{"formula": "Li4O(SO4)", "sg": "F-43m", "case": "element: O", "xc": "r2SCAN, with a core hole", "mean O 1s core-level binding energy from core-hole calculations [eV]": 531.13, "span of 1s XPS binding energies over all oxygen sites [eV]": 5.17}
{"formula": "Li2CuTaO4", "sg": "C2/m", "case": "element: O", "xc": "r2SCAN, with a core hole", "mean O 1s core-level binding energy from core-hole calculations [eV]": 529.94, "span of 1s XPS binding energies over all oxygen sites [eV]": 0.18}
{"formula": "SnTa2O6", "sg": "C2/c", "case": "element: O", "xc": "r2SCAN, with a core hole", "mean O 1s core-level binding energy from core-hole calculations [eV]": 529.29, "span of 1s XPS binding energies over all oxygen sites [eV]": 0.23}
{"formula": "ScO(OH)·H2O", "sg": "P2_1", "case": "element: O", "xc": "r2SCAN, with a core hole", "mean O 1s core-level binding energy from core-hole calculations [eV]": 529.14, "span of 1s XPS binding energies over all oxygen sites [eV]": 2.81}